Simulation summary

When a gain peak (mostly the bend of OH bonded to Si; the lower in wavenumber of 2 such) in the infrared difference spectrum (after less before, reacting groups only, field normal to the surface, 20 cm-1 line width) of the step O-H* + SiMe3(NEt2) → O-SiMe2(NEt2)* + CH4 on α-cristobalite SiO2(101) with a single-silanol density of 4.9 nm⁻² (simulation cell of 1.6 nm²) is calculated with r2SCAN+rVV10 (remark: such values missed their lab check in r2SCAN+rVV10; the product may have lower forms), the harmonic frequency is 1037 cm⁻¹.
We ran PBEsol at r2SCAN's lattice on the Be-S pair (Be_Ga–S_As) in CuAu-type In0.5Ga0.5As (In and Ga in alternate (001) planes (the real alloy is mostly random), charge 0, Cs symmetry, local vibrational mode: the 3rd highest of 3) and found that its harmonic frequency calculated in the 64-atom host supercell with one k-point is 355 cm⁻¹.
We ran PBEsol on the band of the Si-N stretch of NH2 bonded to Si (one mode per cell) at the reacting site after the step N-Hf(NH2)(NMe2)2* + NH3 → N-Hf(NH2)2(NMe2)* + HNMe2 (earlier: Hf(NMe2)4 binds at N-H and loses NMe2 as HNMe2, then NH3 replaces the grafted group's NMe2 with NH2, releasing HNMe2) on β-Si3N4(0001) with 6.0 NH2/nm² and 6.0 NH/nm² (simulation cell of 1.5 nm²) (remark: such values missed their lab check in r2SCAN+rVV10; another conformer than in r2SCAN+rVV10; the product may have lower forms) and found that its harmonic frequency is 858 cm⁻¹.
We ran PBEsol at r2SCAN's lattice on Fe on Ga's site next to Li on Ga's site in wurtzite GaN in P63mc (charge -2, Cs symmetry, local vibrational mode: the 2nd highest of 9, mostly of atoms other than the defect's Li) (remark: may lie within the host's longitudinal optical band) and found that its harmonic vibrational frequency is 724 cm⁻¹.
When the Mg-Si pair (Mg_Ga–Si_Ga) in cubic gallium arsenide (charge 0, Cs symmetry, local vibrational mode: the 3rd highest of 6) is calculated with RPBE at r2SCAN's lattice, the harmonic frequency calculated in the 64-atom host supercell with one k-point is 375 cm⁻¹.
When F on O's site next to N on O's site in cubic Sc2O3 in Ia-3 (charge -1, C1 symmetry, local vibrational mode: the only one, mainly a stretch of Sc-N) is calculated with RPBE at r2SCAN's lattice (remark: its lab check passed, but had no case like this; may lie within the host's longitudinal optical band), the harmonic vibrational frequency is 729 cm⁻¹.
When the band of the O-H stretch of OH bonded to Ga (one mode per cell) at the reacting site after the step O-H* + AlMe3 → O-AlMe2* + CH4 on amorphous InGaZnO4 with a surface OH density of 6.9 nm⁻² (simulation cell of 1.2 nm²) is calculated with rev-vdW-DF2 (remark: such values missed their lab check in r2SCAN+rVV10; one small patch, and a learned potential made the glass; the product may have lower forms), the harmonic frequency is 3671 cm⁻¹.
When the band of the Mo-Cl stretch of Cl bonded to Mo (one mode per cell) at the reacting site after the step MoO2Cl2 → MoO2Cl* + Cl* on Cu(100) with no preadsorbed species (simulation cell of 1.0 nm²) is calculated with PBEsol (remark: such values missed their lab check in r2SCAN+rVV10; the product may have lower forms), the harmonic frequency is 414 cm⁻¹.
When the B-Sc pair (B_Mg–Sc_Mg) in rock salt magnesium oxide (charge +1, Cs symmetry, local vibrational mode: the highest of 3) is calculated with PBEsol at r2SCAN's lattice (remark: its lab check passed, but had no case like this), the harmonic vibrational frequency is 709 cm⁻¹.
We ran PBEsol at r2SCAN's lattice on As on Si's site next to interstitial C in 4H-SiC in P63mc (4H polytype, charge 0, Cs symmetry, local vibrational mode: the 2nd highest of 2, mostly of atoms other than the defect's C, in a phonon gap) (remark: its lab check passed, but had no case like this) and found that its harmonic vibrational frequency is 706 cm⁻¹.
When a P-for-Si substitution (P_Si) in sinoite (disilicon dinitride oxide) (charge -1, C1 symmetry, local vibrational mode: the only one, mostly of atoms other than the defect's P, in a phonon gap) is calculated with PBEsol at r2SCAN's lattice (remark: its lab check passed, but had no case like this), the harmonic vibrational frequency is 812 cm⁻¹.
We ran HSE06 at r2SCAN's lattice on the Na-Si pair (Na_Zn–Si_Zn) in wurtzite zinc oxide in P63mc, hexagonal (charge +1, C1 symmetry, local vibrational mode: the highest of 4, mainly a stretch of O-Si) (remark: its lab check passed, but had no case like this) and found that its harmonic vibrational frequency is 914 cm⁻¹.